isolated GeO₂(100) slab of 6 cation planes built from the α-PbO₂-like Pbcn phase, indexed on a 4.3 × 5.3 × 4.8 Å cell, bare
functional: r2SCAN+rVV10
remark: not checked against measurements
tensile (+) or compressive (−) surface stress along the cell's 4.77 Å axis: -4.25 N/m
surface stress perpendicular to the 4.77 Å cell edge (tensile positive): -1.64 N/m
magnitude of the surface shear stress along the 4.77 Å cell edge: 0.00 N/m